DFT results

Crystal; Space group; Theory; ΔH_f [eV atom⁻¹]
Al2SeS2; R3m; HSE06+D3; -1.1